Calculated properties

SevenNet-l3i5 (machine-learned potential) gives Sc₂O₂Se (space group P3̄m1, No. 164) (under uniaxial strain of -3% in the [0001] direction) a wavenumber of the lowest-lying optical phonon at the Brillouin zone centre (negative if imaginary) of 126.7 cm⁻¹.

DFT-r2SCAN gives GaAl2P2N (space group Imm2) an average electron effective mass of 0.26 m0.

DFT-PBEsol gives MoW₃O₆ (space group R3, No. 146) a transverse wave speed cT in a polycrystalline solid of 3.944 km/s and a Debye temperature ΘD from the average sound velocity of 596.9 K.

DFT-PBEsol gives K2LiIrH6 (space group P-3m1) a V/N of 13.8 Å³/atom.

DFT-PBEsol gives SnHfO₃ (space group P2₁/m, No. 11) a calculated direct band gap of 2.139 eV.

r²SCAN+D3(BJ) gives RbNaGe₂H₆ (space group Pm, No. 6) a mean clamped-ion dielectric constant of 3.356 and a directionally averaged long-wavelength refractive index of 1.832.

DFT-r2SCAN gives SrMgHgN₂ (space group I4mm, No. 107) a wavenumber of the lowest-lying optical phonon at the Brillouin zone centre (negative if imaginary) of -189.8 cm⁻¹.

DFT (LDA) gives HfSeS (space group P2/m, No. 10) (remark: doubtful: it includes the strain energy of another functional's geometry) a ΔE_mix vs. P3̄m1 HfS₂ and P3̄m1 HfSe₂ of 2.687 meV/atom.

DFT-PBEsol gives Mo5Cu (space group P4/mmm) a D(E) averaged from about 0.2 eV below to about 0.2 eV above EF of 0.874 states/eV per atom, a polarization-averaged intraband plasma energy of 5.118 eV, an unscreened plasma energy in the basal plane of 4.919 eV, a c-axis unscreened plasma energy of 5.494 eV, an orientation-averaged ρλ product of 8.453 10⁻¹⁶ Ω m² and a ρλ perpendicular to the c-axis of 9.107 10⁻¹⁶ Ω m².

HLE17 predicts that KTlS (space group P3m1, No. 156) has an average electron effective mass of 0.38 m0.

DFT-HSE06 predicts that Al3B2As5 (space group R3m) (remark: without LO-TO splitting) has a maximum zone-center phonon frequency (no LO-TO splitting) of 679 cm⁻¹.

r²SCAN+D4 gives Lu₃O₄Br (space group P4/mmm, No. 123) (remark: doubtful: it includes the strain energy of another functional's geometry) a formation energy per atom of -3.50 eV per atom.

DFT-r2SCAN gives CaLaAuNi (space group Amm2, No. 38) a D_calc of 7.348 g cm⁻³, an avg. NN distance rNN of 2.810 Å, a cell length a of 4.707 Å, a lattice constant b of 4.058 Å, a c of 10.29 Å and an average nearest-neighbor distance at the 2-coordinate Au site of 2.698 Å.

DFT-r2SCAN gives SrMg₅As₄ (space group P3̄m1, No. 164) an average electron effective mass of 0.40 m0.

DFT-HSE06 gives VIr₂Rh (space group P4/mmm, No. 123) a V/N of 13.5 Å³/atom.

DFT-PBEsol gives Au₂HPS₄ (space group P1, No. 1) ((001)-plane biaxial strain: +1%) a calculated VBM–CBM gap of 1.67 eV.

DFT-r2SCAN gives In6NP2As3 (space group P3m1) (-1% biaxial strain in the (0001) plane) an E(ε) − E(0) of 2.132 meV/atom and an average in-plane stress (σxx + σyy)/2 (tensile > 0) of -1.367 GPa.

HSE03 gives Sc₂InAlN₄ (space group R3̄m, No. 166) (under uniaxial strain of +2% in the [0001] direction) a calculated VBM–CBM gap of 2.35 eV.

r²SCAN+D3(BJ)-ATM+SOC gives HfZrS₂Te₂ (space group Cm, No. 8) a D(E) averaged from about 0.2 eV below to about 0.2 eV above EF of 0.081 states/eV per atom.

PET-MAD-S 1.6 (machine-learned potential) predicts that PbCdSTe (space group R3m, No. 160) has a GH of 5.07 GPa, an E_VRH of 14.18 GPa, a C11 of 57.75 GPa, a C12 of 50.38 GPa, a C13 of 12.11 GPa and a C33 of 14.98 GPa.

DFT-r2SCAN predicts that Hf₃TiP₄ (space group P3m1, No. 156) (remark: without LO-TO splitting) has a maximum zone-center phonon frequency (no LO-TO splitting) of 389 cm⁻¹.

DFT-PBEsol predicts that Mg₄STe₃ (space group Cm, No. 8) has a V/N of 30.3 Å³/atom.

DFT-r2SCAN gives Hf₃Se (space group Cmcm, No. 63) (cell parameters taken from Ti₃Se) a wavenumber of the lowest-lying optical phonon at the Brillouin zone centre (negative if imaginary) of 94.16 cm⁻¹.

DFT-PBEsol gives MoRu₄Co (space group R3, No. 146) a D(E) averaged from about 0.2 eV below to about 0.2 eV above EF of 1.188 states/eV per atom, a GH of 165.9 GPa, an E_VRH of 424.6 GPa, a C11 of 537.4 GPa, a C12 of 218.5 GPa and a C13 of 198.4 GPa.